DFT results

PBEsol predicts that Al self-diffusion along the Σ3 (112)[1-10] symmetric tilt grain boundary in fcc Al (remark: the same calculation in r2SCAN missed its lab check) has a total activation energy for diffusion along [1-10] of 0.93 eV, a total activation energy for diffusion along [11-1] of 1.08 eV and a minimum activation energy over directions, referenced to bulk diffusion of -0.46 eV.

RPBE predicts that S diffusion along the coincidence interface of Cu(111) with β-Si3N4(0001) (near-coincidence 9:1 cell, rotated through 0°, Si3N4 layer under -0.3% and -0.3% in-plane strain) (remark: the same calculation in r2SCAN missed its lab check; an idealized interface; may depend on the cell's width) has a total activation energy for diffusion along [-101] of 1.29 eV, a total activation energy for diffusion along [1-21] of 1.29 eV, a minimum activation energy over directions, referenced to bulk diffusion of 0.00 eV and an activation energy in the easiest direction minus the bulk value, plus the segregation energy of -1.06 eV.

PBEsol gives migration of H along a Σ3 [1-10](112) symmetric tilt grain boundary in fcc-Rh (remark: the same calculation in r2SCAN missed its lab check) a total activation energy for diffusion along [1-10] of 0.03 eV, a total activation energy for diffusion along [11-1] of 0.74 eV, a minimum activation energy over directions, referenced to bulk diffusion of -0.46 eV and an activation energy in the easiest direction minus the bulk value, plus the segregation energy of -0.71 eV.

r2SCAN predicts that bulk diffusion of O in Cu (remark: this method missed its lab check) has a Q (formation + migration) of 0.59 eV.